We ran r²SCAN+rVV10 with HSE06 band edges on Fm-3m LaN(100) on F-43m GaP(100), fit 2 and found that its valence band lineup (LaN measured from GaP) is -0.758 eV and its conduction band lineup (LaN measured from GaP) is -2.33 eV.

We ran r²SCAN with HSE06 band edges on a BeSb gate electrode on amorphous Al2O3 (remark: a learned potential made the glass; doubtful) and found that its EF − Ev at the interface is 4.47 eV.

When MgLa4 (I4/mmm, no. 139) is calculated with DFT-r2SCAN, the theoretical density is 5.38 g/cm3, the signed distance to the hull of all other phases (positive above) is -14 meV atom⁻¹, the cohesive energy (E_coh) is 3.55 eV/atom and the density of states at the Fermi energy is 0.90 per eV per atom.

We ran DFT-HSE06 on Ca3AsCl3 (Pm-3m, no. 221) and found that its computed lowest direct bandgap is 2.76 eV and its computed fundamental gap including spin–orbit effects is 2.68 eV.

We ran r²SCAN+rVV10 on the cubic HgF2(100)/kesterite-type Cu2ZnGeTe4(001) interface and found that its ideal work of separation is 1.03 J/m2, its minimum distance across the interface d_min is 1.81 Å and its interfacial dipole shift is 1.39 eV.

When the junction between Ge and InxGa1−xAs (x = 0.3125) grown on GaAs(110) is calculated with HSE06 + spin-orbit coupling (remark: this method failed a lab check: barrier for electrons), the conduction band lineup (In0.3125Ga0.6875As measured from Ge) is -0.204 eV.

We ran r²SCAN+rVV10 on I41md NbP(103) on Pnnm PtGe2(110) and found that its ideal work of separation is 1.69 J/m2, its minimum distance across the interface d_min is 2.34 Å and its work function difference (NbP minus PtGe2) is 0.614 eV.

When the junction between In0.125Al0.6875Ga0.1875As and GaAs grown on GaAs(110) is calculated with HSE06 + spin-orbit coupling, the conduction band lineup (GaAs measured from In0.125Al0.6875Ga0.1875As) is -0.187 eV, the valence band lineup (In0.125Al0.6875Ga0.1875As measured from GaAs) is -0.309 eV, the computed Eg(In0.125Al0.6875Ga0.1875As) is 1.80 eV and the computed Eg(GaAs) is 1.30 eV.

When an AgZr gate electrode on amorphous ZrO2 is calculated with DFT-r2SCAN (remark: a learned potential made the glass; this method failed a lab check: effective work function on HfO₂), the effective work function is 3.71 eV.

When a tetragonal Zr2Ni(101) contact on trigonal PtS2(0001) is calculated with r²SCAN+rVV10 with HSE06 band edges (remark: this method failed a lab check: a barrier's change between two metals on one substrate), the Ec − EF at the interface is 0.992 eV and the EF − Ev at the interface is 0.208 eV.

When the body-centered cubic W(100)/MoSi2-type OsAl2(001) interface is calculated with r²SCAN+rVV10 (remark: this method failed a lab check: work of separation), the ideal work of separation is 5.92 J/m2.

When a monoclinic MnPS3(001)/cubic KCl(100) heterostructure is calculated with r²SCAN+rVV10 with HSE06 band edges, the valence band lineup (MnPS3 measured from KCl) is 0.431 eV and the conduction band lineup (MnPS3 measured from KCl) is -3.18 eV.

We ran r²SCAN+rVV10 on Fm-3m Au(110) on Fm-3m MnO(100) (remark: this method failed a lab check: work of separation) and found that its ideal work of separation is 1.28 J/m2.

We ran HSE06 + spin-orbit coupling on the junction between Ge and Zn0.875Mg0.125S0.375Se0.625 grown on Ge(110) and found that its valence band lineup (Ge measured from Zn0.875Mg0.125S0.375Se0.625) is 1.79 eV, its computed Eg(Ge) is 0.716 eV and its computed Eg(Zn0.875Mg0.125S0.375Se0.625) is 2.56 eV.

When chalcopyrite SnBeAs2 is calculated with DFT-HSE06, the computed lowest direct bandgap is 1.51 eV and the computed fundamental gap including spin–orbit effects is 1.19 eV.

We ran r²SCAN+rVV10 on the cubic ScAl3(110)/tetragonal BaTe2(112) interface and found that its minimum distance across the interface d_min is 2.70 Å and its interfacial dipole shift is 0.0849 eV.

When the tetragonal MnPd(001)/double perovskite Ca3WO6(001) interface is calculated with r²SCAN+rVV10, the minimum distance across the interface d_min is 2.01 Å and the interfacial dipole shift is 2.55 eV.

When the tetragonal Cu2HgGeS4(001)/tetragonal InGaP2(001) [zincblende (100)] interface is calculated with r²SCAN+rVV10, the ideal work of separation is 1.49 J/m2, the minimum distance across the interface d_min is 2.24 Å and the interfacial dipole shift is -0.250 eV.

We ran r²SCAN+rVV10 with HSE06 band edges on BiOBr/MoS2 bilayer and found that its conduction band lineup (BiOBr measured from MoS2) is -0.685 eV.

When the cubic TaN(100)/monoclinic Ga2Se3(010) interface is calculated with r²SCAN+rVV10, the minimum distance across the interface d_min is 2.59 Å and the interfacial dipole shift is -1.47 eV.

When the hexagonal YGa2(11-20)/hexagonal PbI2(0001) [4H polytype] interface is calculated with r²SCAN+rVV10, the minimum distance across the interface d_min is 3.29 Å and the interfacial dipole shift is 0.361 eV.

We ran r²SCAN+rVV10 on MoTeS/MoSSe bilayer and found that its interlayer binding energy per unit area is 17.8 meV/Å², its interlayer distance is 3.44 Å and its dipole-induced potential step at the interface is 0.106 eV.

We ran r²SCAN+rVV10 on the monoclinic LuTaO4(010)/monoclinic Zn3Mo2O9(001) interface and found that its ideal work of separation is 1.25 J/m2, its minimum distance across the interface d_min is 2.19 Å and its interfacial dipole shift is 0.572 eV.

We ran r²SCAN+rVV10 on the interface between Sn(100) and HfSiO4(100) (zircon type) (remark: this method failed a lab check: a work of adhesion's change between two substrates) and found that its ideal work of separation is 0.700 J/m2, its work of adhesion (capped at twice the metal surface energy) is 0.696 J/m2 and its contact angle is 80.1 degrees.